Calculations on ZrV₆Sn₄ (space group C2/m, No. 12) with HSE06 yield a near-Fermi-level density of states (DOS, window half-width ≈ 0.4 eV) of 0.349 states/eV per atom.
Calculations on Re replacing Mn (Re(Mn)) in MnFeSi₂ (space group Fm3̄m, No. 225) (substitution level 1/8) with r²SCAN+rVV10 yield a near-Fermi-level density of states (DOS, window half-width ≈ 0.4 eV) of 0.686 states/eV per atom.
Calculations on C replacing N (C(N)) (next to 3 Al and 1 Mo) in MoAlN₂ (space group P3m1, No. 156) (25% C-doped) with r²SCAN+SOC yield a near-Fermi-level density of states (DOS, window half-width ≈ 0.4 eV) of 0.420 states/eV per atom.
With HSE06, we obtain for Re substituting for Fe in FeSi (space group Pm-3m) (1 in 16) a near-Fermi-level density of states (DOS, window half-width ≈ 0.4 eV) of 0.082 states/eV per atom.